Simulation summary

Calculations on tetragonal Cu<sub>2</sub>GdO<sub>2</sub>Se<sub>2</sub>Y in P4mm with HSE06 yield a computed band-gap energy of 2.44 eV.